DFT results

crystal  space group  case  method  remark  result
YScGaN3  P3m1  -3% biaxial strain in the (0001) plane, other dimensions held  PBE  -  mean NN distance 2.216 Å; shortest center-to-vertex distance in the Y coordination polyhedron 2.327 Å; largest Y–ligand distance in the first coordination shell 2.333 Å
WSeTe  -  sheet, -1.2% biaxial strain in its plane  PBEsol  -  mean NN distance 2.582 Å; vertical distance between the top and bottom atoms 3.722 Å; shortest center-to-vertex distance in the Se coordination polyhedron 2.516 Å; largest Se–ligand distance in the first coordination shell 2.531 Å
CrWN2  Pmm2  +1.5% shear strain between [010] and [001]  PBE  doubtful  mean NN distance 2.108 Å; shortest center-to-vertex distance in the N coordination polyhedron 2.088 Å; largest N–ligand distance in the first coordination shell 2.151 Å
Ga3Al2Sb5  R3m  +3% uniaxial strain along [11-20], other dimensions held  PBE  -  mean NN distance 2.707 Å; shortest center-to-vertex distance in the Ga coordination polyhedron 2.702 Å; largest Ga–ligand distance in the first coordination shell 2.736 Å
hexagonal MoSi2  #180  fixed CrSi2 cell  PBEsol  -  mean NN distance 2.453 Å; mean distance between the molybdenum site and the 10 closest atoms 2.501 Å
high tridymite (SiO2)  -  +1.6% biaxial strain in (10-10), no Poisson relaxation  r2SCAN  -  mean NN distance 1.619 Å; shortest center-to-vertex distance in the O coordination polyhedron 1.616 Å; largest O–ligand distance in the first coordination shell 1.623 Å
SbO2  P42/mnm  on the lattice of BiO2  r2SCAN  -  mean NN distance 2.233 Å; mean distance between the antimony site and the 6 closest atoms 2.239 Å
tetragonal Ag2CaNI  #123  fixed Na2CaNI cell  PBE  -  mean NN distance 2.626 Å; mean distance between the silver site and the 2 closest atoms 2.482 Å
TaSnTe4  -  two-dimensional (2D) nanosheet, under an in-plane biaxial strain of +3%  PBEsol  -  mean NN distance 2.818 Å; vertical distance between the top and bottom atoms 3.366 Å; shortest center-to-vertex distance in the Sn coordination polyhedron 2.993 Å; largest Sn–ligand distance in the first coordination shell 3.063 Å
orthorhombic ordered Nb0.5Ta0.5  #65  fixed NbW cell  PBE  -  mean NN distance 2.797 Å; mean distance between the tantalum site and the 8 closest atoms 2.803 Å
monoclinic Tl2CO3  #12  +4.5% biaxial strain in (010), no Poisson relaxation  r2SCAN  -  mean NN distance 1.789 Å; shortest center-to-vertex distance in the C coordination polyhedron 1.297 Å; largest C–ligand distance in the first coordination shell 1.306 Å
tetragonal CoNiAl2  #123  under +1.5% shear between [100] and [001]  PBE  -  mean NN distance 2.472 Å; shortest center-to-vertex distance in the Al coordination polyhedron 2.465 Å; largest Al–ligand distance in the first coordination shell 2.896 Å